compound	space group	case	theory	remark	result	measured
CdO	Pnma, #62	at the lattice parameters of HgO	r²SCAN+D3(BJ)	-	frequency of the highest optical mode at Γ in the computed cell 565.8 cm⁻¹	-
CsZnAs	P63/mmc, #194	-	PET-OMat-S (machine-learned potential)	-	elastic constant C44 9.87 GPa; VRH Poisson's ratio 0.238; polycrystalline longitudinal sound velocity 3.174 km/s; aggregate shear-wave velocity VS 1.861 km/s; elastic Debye temperature θD 193.2 K	-
Rh2CuSn	Fm-3m, #225	at the lattice parameters of Rh2CuGe	HSEsol+SOC	-	theoretical energy band gap 0.00 eV	-
MgZnPb2As4	I-4	-	DFT-r2SCAN	without LO-TO splitting	highest Γ-point phonon frequency 302 cm⁻¹	-
Mg4AlSn	P4/mmm, #123	-	vdW-DF2	-	formation energy -0.06 eV per atom	-
CaZnSn	F-43m	-	DFT-HSE06	without LO-TO splitting	highest Γ-point phonon frequency 203 cm⁻¹	-
In2ScAl2N5	R3m, #160	at the lattice parameters of In2GaAl2N5	DFT-r2SCAN	-	mean nearest-neighbour (NN) spacing 1.949 Å; mean bond length between the Sc site and its 4 nearest neighbours 2.043 Å	-
V3W2	I4/mmm, #139	-	DFT-HSE06	-	lowest optical phonon frequency at Γ (imaginary shown as negative) 68.11 cm⁻¹	-
Sr2CaMgO4	Cmmm, #65	-	HLE16	-	theoretical energy band gap 4.64 eV	-
CdSn2As2	R-3m	+1.5% shear strain between [11-20] and [1-100]	DFT (LDA)	-	lowest optical phonon frequency at Γ (imaginary shown as negative) 62.05 cm⁻¹	-
WS2	R-3m, #166	-	r²SCAN+rVV10	-	calculated density 7.609 g/cm^3; mean nearest-neighbour (NN) spacing 2.418 Å; lattice parameter a 3.202 Å; c 18.28 Å; mean bond length between the W site and its 6 nearest neighbours 2.418 Å	WS2 (phase not stated): density = 7.5 g/cm³ (hexagonal)
Ba4Te3Se	Pm-3m, #221	at the lattice parameters of Ba4PoTe3	DFT-PBEsol	-	theoretical energy band gap 1.63 eV	-
Hf2TiGeC4	P3m1	-	DD-RSH-CAM	-	theoretical energy band gap 1.57 eV	-
La6P2Se3S	C2, #5	-	DFT-PBEsol	-	theoretical energy band gap 0.00 eV	-
Ti2Ta5Nb	I4/mmm, #139	-	LDA+SOC	-	density of states within about 0.2 eV of the Fermi energy 1.605 states/eV per atom	-
Pb2CdS2Se	P3m1	-	PET-MAD-S 1.6 (machine-learned potential)	-	Voigt–Reuss–Hill shear modulus 22.15 GPa; modulus of elasticity (Hill average) 59.14 GPa; elastic constant C11 84.20 GPa; elastic constant C12 47.80 GPa; elastic constant C13 46.91 GPa; elastic constant C33 86.86 GPa	-